First-principles data

Task: estimate the rSCAN result for L12 Au₃Ni [Pm3̄m].
Answer: mean Fermi velocity 5.107 10⁵ m/s

Task: estimate the rev-vdW-DF2 result for cubic AlN [F4̄3m].
Answer: bulk modulus 198 GPa
Experiment gives AlN (wurtzite, P63mc) a bulk modulus of 210 GPa (300 K, adiabatic, derived from single-crystal stiffnesses).

Task: estimate the PBE+D3(BJ) result for trigonal Nb₄S₅Se₃ [P3m1] (under biaxial strain of +3% in the (0001) plane) (remark: doubtful).
Answer: density of states within about 0.4 eV of the Fermi level 0.715 states/eV per atom

Task: estimate the MACE-MPA-0 (machine-learned potential) result for CSi11 [Cm].
Answer: volume 18.8 Å³/atom

Task: estimate the PBEsol+U result for orthorhombic Ba₂TiSnO₆ [Amm2] (uniaxially strained by +2.4% along [001], zero transverse strain).
Answer: electron effective mass 0.35 m_e

Task: estimate the RPBE result for trigonal InGaN₂ [P3m1].
Answer: volume 14.3 Å³/atom

Task: estimate the GGA-PBEsol result for Pb5S2Se2Te [I-4m2] (at 0.5 GPa).
Answer: volume 31.4 Å³/atom

Q: What does GGA-PBE give for monoclinic PbGe₂SiO₈ [C2] (uniaxially strained by +1% along [100], zero transverse strain)?
A: The mean distance to the nearest neighbour is 1.751 Å, the shortest distance from Si to its first shell of neighbours is 1.648 Å and the longest distance from Si to its first shell of neighbours is 1.649 Å.

Q: What does EAM (force field) give for orthorhombic Fe₃Pt₃Pd₂Ni₄ [Pmm2] (remark: without LO-TO splitting)?
A: The highest zone-center phonon is 277 cm-1.

Q: What does vdW-DF-cx give for RuCu2Al6 [I4/mmm] (at 3 GPa)?
A: The density of states within about 0.2 eV of the Fermi level is 0.426 states/eV per atom.

Q: What does GGA-PBEsol give for hexagonal Sc₄GeAlC₂ [P6̄m2] (uniaxially strained by +3% along [0001], zero transverse strain)?
A: The density of states within about 0.2 eV of the Fermi level is 0.478 states/eV per atom.

Q: What does MS2 give for monoclinic ScTaO₄ [P2₁/c]?
A: The hole mass (harmonic mean over directions) is 2.619 m_e.